Calculated properties

Task: estimate the r²SCAN result for Ru4Ta4HfMg5Na2 (space group No. 99).
Answer: elastic shear modulus 37 GPa and modulus of elasticity 92 GPa

Q: What does r2SCAN+rVV10 give for ScNa3Cl6 (space group No. 163) (spin-restricted)?
A: The formation energy per atom is -2.28 eV atom⁻¹.